Q: What does HSE06 give for tetragonal lutetium ruthenium boride LuRu₂B₂ (I4/mmm, No. 139)?
A: The density of states within about 0.2 eV of the Fermi energy is 0.210 states/eV per atom.

Task: estimate the r²SCAN+rVV10 result for orthorhombic ordered Sc₀.₂₅Ga₀.₂₅Al₀.₅N (Cmmm, No. 65) (at a pressure of 12 GPa).
Answer: theoretical direct gap E_g,dir 2.740 eV